Simulation summary

When MgCdTe2 (P-4m2) is calculated with revPBE, the calculated minimum vertical band gap is 1.459 eV. We ran revPBE on In1 O3 Y1 (P3m1, No. 156) and found that its calculated minimum vertical band gap is 1.807 eV. We ran LDA on La4 O9 Y2 (C2/m, No. 12) (-0.8% biaxial strain in the (001) plane) and found that its calculated minimum vertical band gap is 3.880 eV. When SrCdF4 (P4/mmm) is calculated with r²SCAN+D3(BJ), the calculated minimum vertical band gap is 4.745 eV.